DFT results

1. monoclinic barium lanthanum bismuth oxide (Ba2LaBiO6) in No. 12, under uniaxial strain of -3% in the [010] direction: DFT-r2SCAN E(ε) − E(0) 6.626 meV atom⁻¹, uniaxial stress (+ tensile, − compressive) -4.161 GPa
2. Zr5Ru3 in P4/mmm: MACE-MPA-0 (machine-learned potential) (remark: without LO-TO splitting) highest Γ-point phonon frequency 221 cm^-1
3. orthorhombic TeO2 in No. 41: HSE06+D3(BJ) ΔE_f -0.64 eV per atom [experiment: TeO2 (P41212): formation enthalpy = -1.123 eV/atom (298 K)]
4. double perovskite Ba2YSbO6 in No. 225: DFT-PBEsol (remark: without LO-TO splitting) highest Γ-point phonon frequency 750 cm^-1
5. Ca4SSe3 in P4/mmm: DFT-PBEsol lowest optical-branch frequency at the BZ center (negative for an imaginary mode) 63.33 cm^-1, lattice thermal conductivity (κ_xx + κ_yy + κ_zz)/3 at 300 K 11.24 W/m·K, lattice contribution to the thermal conductivity normal to the c axis at 300 K 12.64 W/m·K, lattice thermal conductivity parallel to c (300 K) 8.445 W/m·K, mean phonon thermal conductivity κ_ph at 300 K, excluding phonon-isotope scattering 11.91 W/m·K
6. TlSbF4 in C2, +2% biaxial strain in the (001) plane: DFT-r2SCAN theoretical band gap E_g 4.37 eV
7. tetragonal Ba-Mg-Al compound BaMgAl3 in No. 119: HISS (remark: without LO-TO splitting) highest Γ-point phonon frequency 323 cm^-1
8. trigonal Li2Nb2Se3S in No. 156: DFT (LDA) bulk modulus B 81 GPa
9. orthorhombic Bi2O2S in No. 58, at p = 4 GPa: DFT-r2SCAN first-shell S bond distance (max.) 3.797 Å, relative volume variation -5.700 %
10. rhombohedral BaSrBiVO6 in No. 146, lattice parameters set to BaSrBiSbO6 values: DFT-PBEsol (remark: without LO-TO splitting) highest Γ-point phonon frequency 738 cm^-1
11. trigonal strontium lead telluride (SrPb2Te3) in No. 164: PET-OMAD-S (machine-learned potential) C44 36.06 GPa, ν (Hill average) 0.268, v_L (polycrystal) 3.045 km s⁻¹, polycrystalline transverse sound velocity 1.715 km s⁻¹, Θ_D (elastic) 174.4 K
12. cubic Cu3PTe4 in No. 215: DFT-HSE06 density of states within about 0.2 eV of the Fermi energy 0.198 states/eV per atom
13. rhombohedral lithium tantalum bismuth oxide (Li2TaBiO6) in No. 146, +1.5% isotropic strain within the (0001) plane: DFT-PBEsol (remark: without LO-TO splitting) highest Γ-point phonon frequency 762 cm^-1
14. tetragonal potassium rubidium sodium sulfide (KRbNa2S2) in No. 99: SOGGA11 (remark: without LO-TO splitting) highest Γ-point phonon frequency 227 cm^-1
15. Al2PAs in P-4m2, -1.2% uniaxial strain along [001]: DFT-PBEsol theoretical smallest direct gap 1.267 eV
16. monoclinic titanium niobium carbide (Ti2NbC) in No. 12: DFT-PBEsol lowest optical-branch frequency at the BZ center (negative for an imaginary mode) 62.66 cm^-1, total EPC strength λ 0.548, electron mean free path at 300 K 3.432 nm